| Formula | Case | Theory | Remark | Result |
|---|---|---|---|---|
| gaseous V(O)Me | name: methyloxovanadium | binary-encounter-Bethe (BEB) theory on G0W0 levels//ωB97X-D3(BJ) | not checked against measurements | maximum total EI cross section 9.52 Å²; electron ionization (EI) cross-section peak energy 79 eV |
| I adatom on Si-precovered (13.7 per nm²), Si-terminated NbSi2(10-12) | surface cell area 1.53 nm² | rev-vdW-DF2 | the surface itself rearranges; the layer has a lower arrangement that the search missed | minimum adsorbate–surface I–Si distance 2.51 Å |